Simulation summary

diffusion of copper atoms along the Σ9 coincidence-site-lattice symmetric tilt boundary (221)[11̄0] in fcc gold; r²SCAN (remark: this method missed its lab check); segregation energy relative to the most stable site in bulk Au (negative = favourable) -0.01 eV